Calculated properties

compound	space group	system	method	result
KBaVO4 (potassium barium vanadium oxide)	Pnma	(111) face	r2SCAN+rVV10	surface energy 0.7 J/m²
K2CdTe2 (potassium cadmium telluride)	Ibam	-	HSE06	computed least direct gap 2.74 eV; computed band gap with spin-orbit coupling 2.47 eV
AsS2	C2	-	optB86b-vdW	volume 22 Å³ per atom
Eu4In2N (europium indium nitride)	I41/amd	-	r²SCAN	largest atomic moment 6.65 μB; magnetisation 0.00 T; size of the spin polarisation at Fermi level 0.00 %; lead of parallel spins over the best other order -7 meV per magnetic atom